Calculated properties

Calculations on a disordered solid solution of Pt3In0.75Zn0.25 (Pm-3m, #221) with r2SCAN yield a mixing energy of 6.9 meV/atom, an interaction parameter of 0.148 eV per shared site, a density of 18.03 g/cm³ and a volume above Vegard's law of 0.1 %.

Calculations on substitutional Li on the Zn site in ZnBeTe2 (Pmn21, #31) with DD-RSH-CAM yield a transition level above valence band (0/-1) of 0.06 eV and a transition level below conduction band (0/-1) of 2.81 eV.